| Crystal | Symmetry | System | Functional | Remark | Surface energy γ [J/m²] | observed |
|---|---|---|---|---|---|---|
| Cd5S2SeTe2 | R3m | (11-20) surface, 4.3 Å film | vdW-DF-C09 | doubtful: it includes the strain energy of another functional's geometry | 0.41 | - |
| FePd | P-6m2 | (11-20) surface, 6.8 Å film | MEAM (force field) | - | 2.04 | - |
| MnZnTe2 | P-3m1 | (10-10) surface, 14.2 Å film | DFT-LDA | doubtful: it includes the strain energy of another functional's geometry | 0.60 | - |
| TaNbP2 | Pc | (010) slab, 14.1 Å film | GGA-PBE | doubtful: it includes the strain energy of another functional's geometry | 2.29 | - |
| YSc | P-6m2 | (11-20) slab, 10.3 Å film | PET-OMat-S (machine-learned potential) | - | 0.99 | - |
| L10 NiZn | - | (110) slab, 3.8 Å film | GGA-PBEsol | doubtful: it includes the strain energy of another functional's geometry | 1.85 | - |
| zinc-blende cadmium sulfide | - | (110) slab, 18.5 Å film | GGA-PBEsol | - | 0.43 | - |
| orthorhombic platinum silicide | - | (100) slab, 5.6 Å film | optB88-vdW | doubtful: it includes the strain energy of another functional's geometry | 1.55 | - |
| AlNO4 | I-4 | (100) surface, 9.2 Å film | r²SCAN+rVV10 | doubtful: it includes the strain energy of another functional's geometry | -0.38 | - |
| CaCdGeP2 | P63mc | (11-20) slab, 5.9 Å film | r²SCAN | doubtful: it includes the strain energy of another functional's geometry | 0.73 | - |
| beta-copper(I) chloride | - | (11-20) slab, 7.7 Å film | PBE+D3 | doubtful: it includes the strain energy of another functional's geometry | 0.24 | - |
| NbGeSb | P4/nmm | (100) slab, 3.7 Å film | PET-OMat-S (machine-learned potential) | - | 1.29 | - |
| epsilon-tantalum nitride | P-62m | (10-10) slab, 15.0 Å film | MACE-MPA-0 (machine-learned potential) | - | 2.67 | - |
| rutile-type cobalt(II) fluoride | - | (100) slab, 4.6 Å film | CHGNet 0.3.0 (machine-learned potential) | - | 0.40 | - |
| rhombohedral bismuth | - | (10-11) slab, 11.3 Å film | optB86b-vdW | doubtful: it includes the strain energy of another functional's geometry | 0.47 | Bi (phase not stated): mean surface energy 0.501 J/m² (509 to 518 K) |
| chromium(II) fluoride | P21/c | (010) slab, 11.6 Å film | PBEsol+U | doubtful: it includes the strain energy of another functional's geometry | 1.00 | - |